| Compound | Symmetry | Case | Functional | Remark | Result |
|---|---|---|---|---|---|
| Rh2Si | Pnma | 0.2 at.% excess Rh | RPBE + transition-state theory with r2SCAN vibrations | the same calculation in r2SCAN missed its lab check on diffusion in compounds; a lower path may exist | E_a(Si, ∥ c, 300 °C) for net transport, non-tracer 3.09 eV; log10 D_Si (cm²/s) at 100 °C, ∥ c, net transport, not tracer -44.0; log10 D_Si (cm²/s) at 300 °C, ∥ c, net transport, not tracer -29.7; log10 D_Si (cm²/s) at 400 °C, ∥ c, net transport, not tracer -25.6 |
| SiO2 (amorphous, 4.1 surface OH per nm²) | - | O atom (in H3OSi; bonded to H and Si; accepting an H bond from O, donating an H bond to O) of the adsorbed product of the step O-SiH2I* + H2O → O-SiH2(OH)* + HI (earlier: SiH2I2 binds at O-H and loses I as HI), surface coverage 0.69 nm⁻² | PBEsol ΔSCF on r2SCAN+rVV10 geometries | its lab check passed, but had no case like this; one small patch, and a learned potential made the glass; the surface is metastable, as it has a lower form; the product may have lower forms | E_B(O 1s) (adsorbate-free surface E_vac = 0, calibrated to one experimental line) 538.35 eV; ΔBE(O 1s) vs. the substrate peak 0.19 eV |
| the gas-phase reaction V(OMe)4 + H2O → V(OH)(OMe)3 + MeOH | - | - | CCSD(T)//PBE0-D3(BJ) | not checked against measurements | molar enthalpy of reaction, Δ_rH_m, at 298 K 15.1 kJ mol⁻¹ |
| bare Ru(0001) | - | reaction HfCp(NMe2)3 → Hf(C5H5)(NMe2)2* + NMe2* (HfCp(NMe2)3 = (cyclopentadienyl)tris(dimethylamido)hafnium) at a full inhibitor layer of thiophene (bound by thiophene → C4H4S*; 2.5 per nm²), 1.57 nm² cell, gas at 10 Pa | transition-state theory on r2SCAN+rVV10 | not checked against measurements; with estimated vibrations | log10 of the attempt frequency for reaction from the adsorbed state in s⁻¹ at 250 °C 8.4; log10 of the forward rate constant from the adsorbed state (s⁻¹) at 250 °C -11.8 |